Simulation summary

Formula & Case & Method & Remark & Segregation energy relative to a substitutional site in bulk Cu (negative = favorable segregation) [eV] \\
\hline
Mn at the Σ3 (111)[1-10] symmetric tilt grain boundary in fcc Cu & substituting for Cu 2.1 Å from the boundary plane, one solute atom per 0.66 nm² & r2SCAN & this method missed its lab check & 0.02 \\